Computed values

NiTa2O6 in P42/mnm, Ag substituting for Ta, 1 in 8 / DFT (r2SCAN) / a 4.714 Å / c 9.073 Å / average distance from the dopant site to its 6 nearest neighbors 2.080 Å / per-atom volume change ΔV/V0 -0.708 %